Simulation summary

We ran PBEsol on CaNiF6 [R-3] (+4.5% uniaxial strain along [1-100], other dimensions held) and found that its static dielectric constant is 6.1. We ran SCAN+rVV10 on cubic CoRhFeSi [F-43m] (+1% uniaxial strain along [001]) and found that its density of states within about 0.2 eV of the Fermi level is 0.651 states/eV per atom, its mean Fermi velocity is 3.608 10⁵ m/s, its spin polarisation near the Fermi level is -50.77 % and its largest spin moment on one atom is 3.209 μB. When trigonal VHfS2Te2 [P-3m1] is calculated with rVV10, the bulk modulus is 41 GPa. We ran PBEsol on hexagonal Ta2N [P6_3/mmc] (on the lattice of Re2N) and found that its density of states within about 0.2 eV of the Fermi level is 0.427 states/eV per atom. When tetragonal RbFr2H3 [I4/mmm] (-1% biaxial strain in the (100) plane) is calculated with PBEsol, the static dielectric constant is 11.4. When orthorhombic Ga2Al3PAs4 [Imm2] is calculated with GFN1-xTB (tight binding), the lowest optical phonon at the zone centre (negative if imaginary) is 54.44 cm⁻¹. When cubic PbAlPt [F-43m] is calculated with HSE06, the formation energy is -0.49 eV per atom. When monoclinic In3AlNP3 [Cm] (+2.4% shear strain between [100] and [010]) is calculated with GFN1-xTB (tight binding), the lowest optical phonon at the zone centre (negative if imaginary) is 44.41 cm⁻¹.